Calculated properties

- a-InGaZnO₄ (low density, 5.53 g/cc), O atom (neighbours Ga at 1.82 Å (which has 4 O), In at 2.05 Å (5 O), In at 2.25 Å (4 O); 3.21 Å from the defect) at an O vacancy holding one H (charge -1; as H on metal; the missing O was bonded to 2 In and 1 Ga; nearest metals In at 1.9 Å, Ga at 1.9 Å, In at 2.1 Å, Zn at 3.9 Å and Zn at 3.9 Å): r²SCAN (remark: such values missed their lab check; a learned potential made the glass; metals trap two of the electrons, and in HSE06 such forms are almost never as stable as charge +1) NQCC C_Q for ¹⁷O 4.09 MHz, asymmetry ηQ of the quadrupole coupling tensor 0.30